Task: estimate the hybrid DFT (HSE06) result for tetragonal CaPdGa2Ge [I4mm].
Answer: computed band gap 0.00 eV

Task: estimate the sX-LDA result for the (010) surface of KGeF3 [P21/m] (11.2 Å film).
Answer: electron affinity 1.80 eV